DFT results

## Sr11Ca (P4/mmm), neutral Sr vacancy (site 2 of 5), 24-atom cell
DFT (PBEsol) results
N(E) within ~0.4 eV of EF: 1.347 states/eV per atom

## Zr3PdZn8 (Cm), neutral Zn vacancy (site 1 of 4), 36-atom cell
hybrid DFT (HSE06) results
N(E) within ~0.4 eV of EF: 0.474 states/eV per atom

## AgAl2Te4 (P-42m)
r2SCAN+SOC results
N(E) within ~0.4 eV of EF: 0.395 states/eV per atom

## Heusler ScPd2Sn, Ta incorporated on the Sc sublattice (Ta_Sc), site fraction 1/8
hybrid DFT (HSE06) results
N(E) within ~0.4 eV of EF: 0.326 states/eV per atom

## Si3GeSn2 (P3m1), Sb incorporated on the Sn sublattice (Sb_Sn) (site 1 of 4), site fraction 1/12
r2SCAN+SOC results
N(E) within ~0.4 eV of EF: 0.193 states/eV per atom

## Mg5RhAg (P4/mmm), Pb incorporated on the Ag sublattice (Pb_Ag), site fraction 1/4
DFT (PBEsol) results
N(E) within ~0.4 eV of EF: 0.402 states/eV per atom

## ScFe4Si2 (P42/mnm), neutral Fe-on-Si antisite, 28-atom cell
DFT (PBEsol) results
N(E) within ~0.4 eV of EF: 0.931 states/eV per atom
spin polarization near the Fermi level: -3.05 %
net μ_spin per cell: 14.51 μB
highest spin magnetic moment among all atomic sites: 1.084 μB

## NbFeNi2 (I4/mmm)
DFT (r2SCAN) results
N(E) within ~0.4 eV of EF: 0.644 states/eV per atom
spin polarization near the Fermi level: -40.66 %
highest spin magnetic moment among all atomic sites: 2.525 μB